Simulation summary

## reaction Cu(P(CH3)3)(acac)(g) + 7/4 O2(g) → Cu(s) + CH3C(O)CHCO(g) + P(CH3)3(g) + CO2(g) + 3/2 H2O(g), acac: acetylacetonate
CCSD(T) with measured sublimation enthalpies results
ΔHr at 298 K: -6.04 eV

## the reaction Rh(CH2CHCH2)(CO)2(g) + 17/6 O3(g) → Rh(s) + 3 CO2(g) + 2 CO(g) + 5/2 H2O(g)
ωB97M-V with measured sublimation enthalpies results
remark: this method missed its lab check
ΔHr at 298 K: -24.09 eV

## reaction Ti(C6H6)2(g) + 2 SiHCl3(g) + 4 H2(g) → TiSi2(s) + 4/3 C6H6(g) + 2 C2H4(g) + 6 HCl(g)
ωB97M(2) with measured sublimation enthalpies and rev-vdW-DF2's formation energy of the solid results
remark: the same calculation in ωB97M-V missed its lab check
ΔHr at 298 K: 3.21 eV

## MoCl5(g) + 9/4 Si2H6(g) → MoSi2(s) + 5/2 SiCl2(g) + 27/4 H2(g)
ωB97M-V with measured sublimation enthalpies and rev-vdW-DF2's formation energy of the solid results
remark: this method missed its lab check
ΔHr at 298 K: -3.63 eV

## reaction Sc(acac)3(g) + SiHCl3(g) → ScSi(s) + 9/2 C2H2(g) + 6 CO(g) + 5 H2(g) + 3 HCl(g), acac: acetylacetonate
ωB97M-V with measured sublimation enthalpies and rev-vdW-DF2's formation energy of the solid results
remark: this method missed its lab check
ΔHr at 298 K: 23.41 eV

## reaction TiCpCl3(g) + SiCl4(g) + 4 H2(g) → TiSi(s) + CpH(g) + 7 HCl(g)
ωB97M(2) with measured sublimation enthalpies and rev-vdW-DF2's formation energy of the solid results
remark: the same calculation in ωB97M-V missed its lab check
ΔHr at 298 K: 5.88 eV

## balanced reaction 5 TiCl4 + 13 SiH3N(CH3)2 → Ti5Si3 + 13 CH3NCH2 + 10 SiCl2 + 26 H2 (solid Ti5Si3, all other species gaseous)
CCSD(T) with measured sublimation enthalpies and rev-vdW-DF2's formation energy of the solid results
ΔHr at 298 K: 31.52 eV

## the reaction WCl5(g) + 3/2 Si3H8(g) → WSi2(s) + 5/2 SiCl2(g) + 6 H2(g)
CCSD(T) with measured sublimation enthalpies and rev-vdW-DF2's formation energy of the solid results
ΔHr at 298 K: -2.11 eV

## reaction Ir(EtCp)(chd)(g) + 7 NH3(g) → Ir(s) + C6H6(g) + 7 HCN(g) + 25/2 H2(g), chd: 1,3-cyclohexadiene
CCSD(T) with measured sublimation enthalpies results
ΔHr at 298 K: 11.92 eV

## reaction 2 Ni(acac)2(g) + 7 AlH3(N(CH3)3)(g) → Ni2Al3(s) + 4 AlH2(acac)(g) + 7 N(CH3)3(g) + 13/2 H2(g), acac: acetylacetonate
CCSD(T) with measured sublimation enthalpies and rev-vdW-DF2's formation energy of the solid results
ΔHr at 298 K: -7.65 eV

## the reaction 2 Ni(EtCp)2(g) + SiH3Cl(g) → Ni2Si(s) + 4 cyclo[C(CHCH3)CHCHCHCH](g) + 3 H2(g) + HCl(g)
ωB97M(2) with measured sublimation enthalpies and rev-vdW-DF2's formation energy of the solid results
remark: the same calculation in ωB97M-V missed its lab check
ΔHr at 298 K: 3.90 eV

## reaction Pt(MeCp)(CH3)3(g) + 41/2 O3(g) → Pt(s) + 9 CO2(g) + 11/2 H2(g) + 41/2 O2(g) + 5/2 H2O(g)
ωB97M-V with measured sublimation enthalpies results
remark: this method missed its lab check
ΔHr at 298 K: -82.98 eV

## the reaction WOCl4(g) + 2 Al(CH3)3(g) → W(s) + 2 Al(CH3)Cl2(g) + CO(g) + 3 CH4(g)
ωB97M-V with measured sublimation enthalpies results
remark: this method missed its lab check
ΔHr at 298 K: -4.47 eV

## reaction NiCp(NO)(g) + 5 NH3(g) → Ni(s) + 5 HCN(g) + 15/2 H2(g) + NO(g)
ωB97M(2) with measured sublimation enthalpies results
remark: the same calculation in ωB97M-V missed its lab check
ΔHr at 298 K: 9.31 eV

## reaction Cu(hfac)2(g) + [AlCl3]2(g) + 21/2 H2(g) → CuAl(s) + Al(hfac)Cl2(g) + CH3CCH(g) + C2H4(g) + 4 HCl(g) + 2 H2O(g) + 6 HF(g), hfac: hexafluoroacetylacetonate
ωB97M-V with measured sublimation enthalpies and rev-vdW-DF2's formation energy of the solid results
remark: this method missed its lab check
ΔHr at 298 K: -0.30 eV

## the reaction Cu(acac)2(g) + 4 Al(CH3)3(g) → CuAl2(s) + 2 Al(acac)(CH3)2(g) + 8 CH3(g), acac: acetylacetonate
ωB97M(2) with measured sublimation enthalpies and rev-vdW-DF2's formation energy of the solid results
remark: the same calculation in ωB97M-V missed its lab check
ΔHr at 298 K: 8.38 eV